Computed values

* rhombohedral Mg3Pd2Ga7 [R-3m]: r2SCAN unscreened plasma frequency 5.82 eV, √⟨v_F²⟩ 8.09 ×10⁵ m/s, ρ0λ product 12.6 ×10⁻¹⁶ Ω m², ωp,min 4.45 eV, plasma frequency along the direction where it is highest 6.39 eV, ρ × λ (best axis) 10.8 ×10⁻¹⁶ Ω m²
* monoclinic CaWO4 [P2/c]: r2SCAN single-crystal elastic constant C11 188 GPa, single-crystal elastic constant C12 43.5 GPa, single-crystal elastic constant C13 97.3 GPa, single-crystal elastic constant C22 102 GPa, single-crystal elastic constant C23 65.0 GPa, single-crystal elastic constant C33 236 GPa
* CsCoPuCl6 [C2]: r²SCAN+U Co magnetic moment -2.69 μB, Pu magnetic moment 4.72 μB
* orthorhombic C12H12NaO12Y [C2221]: r²SCAN+rVV10 mean Bader charge on sodium atoms 0.91 e, mean Bader charge on yttrium atoms 2.33 e, mean Bader charge on hydrogen atoms 0.36 e, mean Bader charge on carbon atoms 0.64 e, mean Bader charge on oxygen atoms -1.27 e